First-principles data

Calculations on the reaction Ru(EtCp)2 → C14H17Ru* + H* (by C-H scission; Ru(EtCp)2 = bis(ethylcyclopentadienyl)ruthenium) at a full inhibitor layer of butanal (bound by butanal → C4H7O* + ½ H2; 4.0 per nm²) on pristine W(110) (10 Pa gas pressure, 1.48 nm² cell) with transition-state theory on rev-vdW-DF2//r2SCAN+rVV10 (remark: not checked against measurements; with estimated vibrations) yield a Arrhenius activation energy of the reaction from the adsorbed state (250 °C) of 1.89 eV, a log10 of the rate constant of the reaction from the adsorbed state in s⁻¹ (250 °C) of -5.6, a log10 of the reverse rate constant in s⁻¹ (250 °C) of 6.6 and a log10 of the reaction probability per collision (250 °C) of -19.4.
With transition-state theory on optB88-vdW//r2SCAN+rVV10, we obtain for the reaction [C6H15O3Si]* + Ru(PhEt)(Et-chd) → [C6H15O3Si]Ru(PhEt)* + Et-chd (Ru(PhEt)(Et-chd) = (1-ethyl-1,4-cyclohexadiene)(ethylbenzene)ruthenium) at a full inhibitor layer of trimethoxy(propyl)silane (bound by Si(nPr)(OMe)3 → SiC6H15O3* + ½ H2; 1.9 per nm²) on pristine Ru(0001) (10 Pa gas pressure, 1.57 nm² cell) (remark: not checked against measurements; from a constrained structure, not a true saddle; the products lie above the transition state; with estimated vibrations) a Arrhenius activation energy of the reaction from the adsorbed state (250 °C) of 2.29 eV, a log10 of the rate constant of the reaction from the adsorbed state in s⁻¹ (250 °C) of -7.1 and a log10 of the reaction probability per collision (250 °C) of -22.5.
Calculations on the reaction MoO2(acac)2 → C10H13MoO6* + H* (by C-H scission; MoO2(acac)2 = bis(acetylacetonato)dioxomolybdenum) at a full inhibitor layer of aniline (bound by aniline → C6H6N* + ½ H2; 2.6 per nm²), less one molecule per cell, on pristine Mo(110) (10 Pa gas pressure, 1.54 nm² cell) with transition-state theory on optB88-vdW//r2SCAN+rVV10 (remark: not checked against measurements; with estimated vibrations) yield a Arrhenius activation energy of the reaction from the adsorbed state (250 °C) of 1.22 eV, a log10 of the rate constant of the reaction from the adsorbed state in s⁻¹ (250 °C) of 1.4, a log10 of the reverse rate constant in s⁻¹ (250 °C) of 4.8 and a log10 of the reaction probability per collision (250 °C) of 0.0.
With transition-state theory on rev-vdW-DF2//r2SCAN+rVV10, we obtain for the reaction Hf(NMe2)4 → Hf(NMe2)3* + NMe2* (Hf(NMe2)4 = tetrakis(dimethylamido)hafnium) at a full inhibitor layer of 1-octanethiol (bound by OctSH → C8H17S* + ½ H2; 6.1 per nm²) on pristine Cu(111) (10 Pa gas pressure, 1.48 nm² cell) (remark: not checked against measurements; a structure isn't fully relaxed; a surface atom is drawn up, over an unknown barrier; from a constrained structure, not a true saddle; its electronic state is in doubt; with estimated vibrations) a Arrhenius activation energy of the reaction from the adsorbed state (250 °C) of 3.85 eV, a log10 of the rate constant of the reaction from the adsorbed state in s⁻¹ (250 °C) of -27.2 and a log10 of the reaction probability per collision (250 °C) of -43.0.
With transition-state theory on r2SCAN+rVV10, we obtain for the reaction O-H* + AlEt3 → O-AlEt2* + C2H6 (AlEt3 = triethylaluminium) at a full inhibitor layer of (dimethylamino)trimethylsilane (bound by SiMe3(NMe2) + H* → SiC3H9* + C2H7N; 2.8 per nm²) on amorphous SiO2 with 4.1 OH/nm² (10 Pa gas pressure, 1.45 nm² cell) (remark: not checked against measurements; one patch of a glass that a learned potential made; the slab has a lower form; with estimated vibrations) a Arrhenius activation energy of the reaction from the adsorbed state (250 °C) of 1.56 eV, a log10 of the prefactor of the reaction from the adsorbed state in s⁻¹ (250 °C) of 9.9, a log10 of the rate constant of the reaction from the adsorbed state in s⁻¹ (250 °C) of -5.1, a log10 of the reverse rate constant in s⁻¹ (250 °C) of -18.6 and a log10 of the reaction probability per collision (250 °C) of -17.0.
Calculations on the reaction [C2H5O]* + Ru(EtCp)2 → EtCp* + [C2H5O]Ru(EtCp) (Ru(EtCp)2 = bis(ethylcyclopentadienyl)ruthenium) at a full inhibitor layer of ethanol (bound by EtOH + OH* → C2H5O* + H2O; 5.9 per nm²) on amorphous HfO2 with 6.7 OH/nm² (10 Pa gas pressure, 1.19 nm² cell) with transition-state theory on optB88-vdW//r2SCAN+rVV10 (remark: not checked against measurements; an inhibitor lifts off the surface, over an unknown barrier; from a constrained structure, not a true saddle; one patch of a glass that a learned potential made; with estimated vibrations) yield a Arrhenius activation energy of the reaction from the adsorbed state (250 °C) of 4.80 eV, a log10 of the rate constant of the reaction from the adsorbed state in s⁻¹ (250 °C) of -33.7 and a log10 of the reaction probability per collision (250 °C) of -42.8.
With transition-state theory on optB88-vdW//r2SCAN+rVV10, we obtain for the reaction Ru(dmbd)(CO)3 → Ru(dmbd)(CO)2* + CO* (Ru(dmbd)(CO)3 = tricarbonyl(2,3-dimethylbutadiene)ruthenium) at a full inhibitor layer of aniline (bound by aniline → C6H6N* + ½ H2; 4.5 per nm²), less one molecule per cell, on bare TiN(100) (1.78 nm² cell, gas at 10 Pa) (remark: not checked against measurements; with estimated vibrations) a Arrhenius activation energy of the reaction from the adsorbed state (250 °C) of 1.19 eV, a log10 of the rate constant of the reaction from the adsorbed state in s⁻¹ (250 °C) of 1.6 and a log10 of the forward rate per site in s⁻¹, ignoring the reverse reaction (250 °C) of -7.6.
Calculations on the reaction C4H10O3P* + H2 → BuPO3H2 + H* at a full inhibitor layer of butylphosphonic acid (bound by BuPO3H2 + OH* → PC4H10O3* + H2O; 4.7 per nm²) on amorphous Ta2O5 with 4.7 OH/nm² (10 Pa gas pressure, 1.27 nm² cell) with transition-state theory on HSE06-D3(BJ)//r2SCAN+rVV10 (remark: r2SCAN+rVV10 missed its lab check on layers' densities and losses; one patch of a glass that a learned potential made; the reference surface relaxed to a lower form; the slab has a lower form) yield a Arrhenius activation energy of the reaction from the adsorbed state (250 °C) of 0.86 eV, a log10 of the rate constant of the reaction from the adsorbed state in s⁻¹ (250 °C) of 3.0, a log10 of the reverse rate constant in s⁻¹ (250 °C) of 12.4, a Arrhenius activation energy of desorption of the gaseous product (250 °C) of 1.91 eV, a log10 of the rate constant of desorption of the gaseous product in s⁻¹ (250 °C) of 3.0 and a log10 of the reaction probability per collision (250 °C) of -19.1.
With transition-state theory on r2SCAN+rVV10, we obtain for the reaction [C2H4O]H* + HfCl4 → [C2H4O]HfCl3* + HCl at a full inhibitor layer of ethanol (bound by EtOH → C2H5O* + ½ H2; 4.2 per nm²) on bare Pt(111) (1.67 nm² cell, gas at 10 Pa) (remark: not checked against measurements; from a constrained structure, not a true saddle; the reference layer relaxed to a lower form; with estimated vibrations) a Arrhenius activation energy of the reaction from the adsorbed state (250 °C) of 1.19 eV, a log10 of the prefactor of the reaction from the adsorbed state in s⁻¹ (250 °C) of 13.1, a log10 of the rate constant of the reaction from the adsorbed state in s⁻¹ (250 °C) of 1.7 and a log10 of the reaction probability per collision (250 °C) of -0.4.
Calculations on the reaction [CH3O3S]* + Mo(CO)6 → [CH3O3S]Mo(CO)5* + CO at a full inhibitor layer of methanesulfonic acid (bound by MeSO3H + NH2* → CH3SO3* + NH3; 3.4 per nm²), less one molecule per cell, on a-Si3N4 slab terminated by NH2 (4.3 nm⁻²) and NH (4.3 nm⁻²) (10 Pa gas pressure, 1.16 nm² cell) with transition-state theory on r2SCAN+rVV10 (remark: not checked against measurements; its edge-sharing tetrahedra may be unusually reactive; one patch of a glass that a learned potential made; the slab has a lower form; with estimated vibrations) yield a Arrhenius activation energy of the reaction from the adsorbed state (250 °C) of 1.59 eV, a log10 of the prefactor of the reaction from the adsorbed state in s⁻¹ (250 °C) of 12.8, a log10 of the rate constant of the reaction from the adsorbed state in s⁻¹ (250 °C) of -2.5, a log10 of the reverse rate constant in s⁻¹ (250 °C) of 10.2 and a log10 of the reaction probability per collision (250 °C) of -13.3.
With transition-state theory on rev-vdW-DF2//r2SCAN+rVV10, we obtain for the reaction WF6 → WF5* + F* at a full inhibitor layer of bis(dimethylamino)dimethylsilane (bound by SiMe2(NMe2)2 + H* → SiC4H12N* + C2H7N; 1.8 per nm²) on amorphous Al2O3 with 7.2 OH/nm² (10 Pa gas pressure, 1.11 nm² cell) (remark: not checked against measurements; from a constrained structure, not a true saddle; one patch of a glass that a learned potential made; other bonds change too; the slab has a lower form; the top may be a constrained point on the way into the layer; with estimated vibrations) a Arrhenius activation energy of the reaction from the adsorbed state (400 °C) of 0.34 eV, a log10 of the rate constant of the reaction from the adsorbed state in s⁻¹ (400 °C) of 9.3 and a log10 of the reaction probability per collision (400 °C) of -5.0.
Calculations on the reaction [C4H9O3P]H* + HfCl4 → [C4H9O3P]HfCl3* + HCl at a full inhibitor layer of butylphosphonic acid (bound by BuPO3H2 + H* → PC4H10O3* + H2; 5.1 per nm²), less one molecule per cell, on H-capped silicon (100)-(2×1) surface, one H on each atom of the dimers (10 Pa gas pressure, 1.18 nm² cell) with transition-state theory on rev-vdW-DF2//r2SCAN+rVV10 (remark: not checked against measurements; from a constrained structure, not a true saddle; the products lie above the transition state; with estimated vibrations) yield a Arrhenius activation energy of the reaction from the adsorbed state (250 °C) of 1.05 eV, a log10 of the rate constant of the reaction from the adsorbed state in s⁻¹ (250 °C) of 3.0 and a log10 of the reaction probability per collision (250 °C) of -7.6.
With transition-state theory on r2SCAN+rVV10, we obtain for the reaction [C6H6N]* + HfCl4 → Cl* + [C6H6N]HfCl3 at a full inhibitor layer of aniline (bound by aniline + OH* → C6H6N* + H2O; 4.3 per nm²), less one molecule per cell, on amorphous InGaZnO4 with 6.9 OH/nm² (10 Pa gas pressure, 1.16 nm² cell) (remark: not checked against measurements; from a constrained structure, not a true saddle; one patch of a glass that a learned potential made; the slab has a lower form; with estimated vibrations) a Arrhenius activation energy of the reaction from the adsorbed state (250 °C) of 0.85 eV, a log10 of the prefactor of the reaction from the adsorbed state in s⁻¹ (250 °C) of 13.1, a log10 of the rate constant of the reaction from the adsorbed state in s⁻¹ (250 °C) of 4.9, a log10 of the reverse rate constant in s⁻¹ (250 °C) of 11.3 and a log10 of the reaction probability per collision (250 °C) of -3.5.
With transition-state theory on rev-vdW-DF2//r2SCAN+rVV10, we obtain for the reaction aniline → NHPh* + H* (by N-H scission) on pristine Rh(111) (10 Pa gas pressure, 0.99 nm² cell) (remark: this method missed its lab check on sticking probabilities; its electronic state is in doubt; r2SCAN+rVV10's magnetism here may be an artefact) a Arrhenius activation energy of the reaction from the adsorbed state (250 °C) of 0.89 eV, a log10 of the rate constant of the reaction from the adsorbed state in s⁻¹ (250 °C) of 5.1, a log10 of the reverse rate constant in s⁻¹ (250 °C) of 6.3 and a log10 of the reaction probability per collision (250 °C) of 0.0.